## zinc silicate-II(1 1 0) surface, against: CdTe
band alignment (HSE06, as a correction to r2SCAN) results
remark: about 2.1 eV less on a face of like energy
barrier for holes from CdTe by HSE06: 4.02 eV